Compound; Symmetry; Case; Functional; Theoretical band gap [eV]
tetragonal Ag2Li2TiS4; I-42m; +1% uniaxial strain along [001]; PBE0; 3.68